DFT results

According to r2SCAN, MoHfN (P4/nmm, no. 129) has an average volume per atom of 13.1 Å³ per atom.

According to r2SCAN, alpha-Ta5Si3 (I4/mcm, no. 140) has an E_f of -0.67 eV per atom. Experiment gives it a formation enthalpy of -76 kcal/mol (298 K).

According to HSE06, C3H6ON2 (I4_1/a, no. 88) has a computed Eg of 6.56 eV.

According to r2SCAN, AlFe2B2 MAB phase(111) has a work function Φ of 4.87 eV.

According to r2SCAN, SnPdPr (Pnma, no. 62) (remark: 4f moments left out) has a magnetization M of 0.00 μ_B/atom.

According to r2SCAN, ordered CuGaTe1.5S0.5 (C2, no. 5) has an average volume per atom of 24.9 Å³ per atom.

According to r2SCAN, the (101) surface of FeCo4Al (C2/m) has a work function Φ of 4.79 eV.

According to r2SCAN, Hf2Zn3 (Cmcm) has an E_f of -0.26 eV per atom.